Crystal & Space group & Case & Functional & Remark & Result \\
\hline
amorphous multicomponent oxide with In, Ga and Zn cations in a mole ratio of 4:1:1 & - & O atom (bonded to 4 In; 1.81 Å from the defect) at an O vacancy with one H 3.7 Å away (charge -1; as H on metal; the missing O was bonded to 4 In; the metals nearest to the vacant site are Ga at 1.7 Å, In at 1.7 Å, In at 1.8 Å, In at 3.2 Å and Zn at 3.6 Å) & r²SCAN & not checked against measurements; a learned potential made the glass; it may ionize in a larger cell; metals trap two of the electrons, and in HSE06 such forms are almost never as stable as charge +1; without the cell's charged background, about 0.2 eV higher per unit of positive charge; with the core hole its sign may differ & initial-state O 1s core-level binding energy shift relative to the O average in the defect-free film -0.28 eV; ΔEB(O 1s, initial state) with respect to the same site in the defect-free cell 0.07 eV \\
reaction Cu(hfac)(cod)* → Cu(cod)* + hfac* on Al-terminated θ-CuAl2(001) precovered with 1.6 hfac per nm² & - & 1.83 nm² cell, cod: 1,5-cyclooctadiene, hfac: hexafluoroacetylacetonate & harmonic transition-state theory on optB88-vdW//rev-vdW-DF2 & the same calculation in rev-vdW-DF2 missed its lab check on clean surfaces' barriers; the surface itself rearranges; the layer rearranges into a higher form than its reference, and a lower one may exist; an adsorbed state may be short-lived; it may split as it lands; the barrier may be far too high, as the path may not begin at the reactant's lowest pose; may be too fast, as any rise to the separated fragments isn't counted & log10 of the rate constant of the forward reaction in s⁻¹ at 200 °C 2.5; log10 of the rate constant of the forward reaction in s⁻¹ at 300 °C 4.5; log10 of the rate constant of the forward reaction in s⁻¹ at 400 °C 5.8 \\
ZrN & Fm-3m & randomly placed Si atoms on Zr sites, 5.8 per 100 lattice sites, or 12% of the Zr sites, atoms at rest, averaged over directions & PBEsol + Kubo-Greenwood & - & residual resistivity ρ0 67.4 uOhm cm; concentration-normalised residual resistivity of the defects 12 μΩ cm per % of sites \\
HfN/Al0.75Y0.25N/HfN stack in short circuit ((0001)-oriented wurtzite film, N-terminated (111) electrodes) & - & single-domain ordered alloy film of 8 cation planes, less abundant cation in zigzag chains, atomically sharp contacts to rock-salt HfN strained to the film, first plane at the interface P points away from & r2SCAN+rVV10 & not checked against measurements; an electrode reconstructed & mean Bader charge per cation in cation plane 7 2.28 e; mean Bader charge per cation in cation plane 8 2.28 e \\
gas-phase dissociative ionization e⁻ + Sc(OH)(OiPr)2 → Sc(OH)(OiPr) + OiPr⁺ (rearranged) + 2 e⁻ & - & - & PBE0-D3(BJ)//ωB97X-D3(BJ) & not checked against measurements & thermodynamic threshold energy at 0 K 10.43 eV \\
grain-boundary Nb in fcc Cu, S11 (113)[1-10] symmetric tilt boundary & - & 1 solute atom per 0.85 nm² & GGA-PBEsol & only its sign in r2SCAN was checked against measurements & effect of solute on work of separation, per solute atom, Rice-Wang (positive = cohesion-enhancing, negative = embrittling), without solute rearrangement to other surface sites 1.02 eV \\
F-covered AlN(0001) (3 F per 4 topmost Al) & - & C atom (in CH3; bonded to 3 H, and to Al of the surface) of reacted GaMe3 (split into C2H6Ga (on Al and F) and CH3 (on Al)), surface coverage 1.00 nm⁻² & PBEsol ΔSCF on r2SCAN+rVV10 geometries & its lab check passed, but had no case like this; the slab has an unscreened polarization field; the slab's own field lowers the top's lines by roughly 0.55 eV against the substrate's; other products may be lower & binding energy Eb of the carbon 1s level with respect to the vacuum level of the surface without adsorbates (calibrated to one measured line) 288.62 eV \\
gaseous RuO3F & - & name: fluorotrioxoruthenium & binary-encounter-Bethe (BEB) theory on G0W0 levels//ωB97X-D3(BJ) & not checked against measurements & Maxwellian EII rate coefficient at kT_e = 2 eV 7e-17 m³/s; Maxwellian EII rate coefficient at kT_e = 3 eV 8.4e-16 m³/s; Maxwellian EII rate coefficient at kT_e = 5 eV 7.5e-15 m³/s; Maxwellian EII rate coefficient at kT_e = 10 eV 5e-14 m³/s \\
zinc-blende GaAs & F-43m & interstitial Ti, charge +1, spin 3/2, about Td symmetry, nucleus: Ti with 4 Ga at 2.63 Å and 6 As at 2.85 Å, part of the defect and with the most spin & DD-PBE0 on HSE06 geometries & transition-metal guests' couplings missed their lab check; the orbital term is left out, and may be large & ⁴⁷Ti anisotropic hyperfine coupling b (A∥ = a + 2b) 0.00 MHz \\
one Li atom on free-standing monolayer 1H-MoS2 with one S vacancy in the upper face, at 6% biaxial tension & - & where it lands from below & r2SCAN+rVV10 & this method missed its lab check & height above the mid-plane of the sheet -2.90 angstrom \\
solid Fe(C8H7F3NOS)2(OtBu) (C8H7F3NOS has SMILES Cc1nc(C=C([O-])C(F)(F)F)sc1C) & - & 2 formula units per primitive cell of the P-1 molecular crystal & r2SCAN-D4//rev-vdW-DF2 & the same calculation in rev-vdW-DF2 missed its lab check on differences between like compounds; melting and decomposition are ignored; this method overstates metal-organics' vapor pressures, on average over tenfold; a very soft mode may overstate the entropy and pressure & log10 of the vapor pressure in Pa at 25 °C -8.1; log10 of the vapor pressure in Pa at 175 °C 1.4; log10 of the vapor pressure in Pa at 225 °C 3.2; log10 of the vapor pressure in Pa at 275 °C 4.7; equilibrium sublimation temperature at p = 1 Torr 467 K \\
amorphous Ga-Zn mixed oxide with a molar Ga-to-Zn ratio of 2:1 & - & O atom (bonded to 3 Ga; 2.79 Å from the defect) (the lower in coupling of 2 such) at an O vacancy with two H 3.4 and 5.8 Å away (charge +2; as one H on metal and a hydroxyl; the missing O was bonded to 2 Ga and 1 Zn; the metals nearest to the vacant site are Ga at 1.7 Å, Ga at 2.0 Å, Zn at 2.2 Å, Ga at 3.3 Å and Zn at 3.4 Å) & r²SCAN & such values missed their lab check; a learned potential made the glass; includes a lasting rearrangement of the glass & ¹⁷O quadrupolar coupling constant C_Q 5.51 MHz; quadrupolar asymmetry 0.78 \\